With DFT-r2SCAN, we obtain for CeIr2Sn2 (space group P4/nmm) a density of states within about 0.2 eV of the Fermi energy of 0.618 states/eV per atom, a spin polarisation near the Fermi level of 19.92 % and a largest on-site spin moment of 0.980 μ_B.

With MACE-MPA-0 (machine-learned potential), we obtain for the neutral C self-interstitial in Nb<sub>3</sub>TiC<sub>2</sub>Ge<sub>2</sub> (space group P3m1, No. 156) (32-atom cell, from the pure elements) a formation enthalpy of 1.3 eV.

Calculations on Cd at the Y position in AlB2-type yttrium diboride (1 in 8) with DFT-r2SCAN yield a density of states within about 0.4 eV of the Fermi energy of 0.251 states/eV per atom.

With DFT-PBEsol, we obtain for AlV3O6 (space group Cm) (remark: doubtful: the cell and its end members may not have kept one structure) an excess enthalpy over a mechanical mixture of C2/m Al<sub>2</sub>O<sub>3</sub> and C2/m V<sub>2</sub>O<sub>3</sub> of 61.66 meV atom⁻¹.